Simulation summary

| Crystal | Symmetry | System | Functional | Remark | Result |
|---|---|---|---|---|---|
| GaInSe2 | #186 | - | optB88-vdW | - | hole mass (harmonic mean over directions) 0.122 m_e |
| InGa2As3 | Imm2 | (010) surface, 6.2 Å film | SCAN | doubtful: it includes the strain energy of another functional's geometry | surface energy 0.70 J/m² |